Task: estimate the rVV10+SOC result for HfSe$_{3}$TaTe (P3m1).
Answer: density of states within about 0.2 eV of the Fermi level 0.483 states/eV per atom

Q: What does PBEsol give for Nb$_{2}$O$_{8}$VW (Cmmm) (remark: not the ground state)?
A: The calculated band gap is 0.00 eV.

Q: What does MACE-MPA-0 (machine-learned potential) give for CuInIrTi (F-43m) (-1.6% (111) biaxial strain)?
A: The volume is 15.6 Å³/atom.

Task: estimate the PBEsol result for AuO$_{6}$SbSr$_{2}$ (C2/m).
Answer: lowest optical phonon at the zone centre (negative if imaginary) 96.63 cm⁻¹, mean electronic relative permittivity 4.968 and long-wavelength refractive index (mean over directions) 2.229

Task: estimate the PBEsol result for Mn3FeV2Al2 (Fmmm) (remark: doubtful).
Answer: net magnetic moment 0.36 μB/atom

Task: estimate the rev-vdW-DF2 result for Ge$_{3}$S$_{5}$Se (R3).
Answer: volume 20.3 Å³/atom

Task: estimate the revTPSS result for Cl$_{6}$Hf$_{2}$Li (P-31m) (at a pressure of 0.5 GPa).
Answer: calculated band gap 0.00 eV

Q: What does HSE06 give for La$_{2}$Ni$_{3}$Sb$_{4}$Zn (P-4m2) (ε_[110] = +1%, uniaxial) (remark: doubtful: the average over energy may be far from the value at the Fermi level itself, and can even change the other way)?
A: The density of states within about 0.2 eV of the Fermi level is 0.261 states/eV per atom.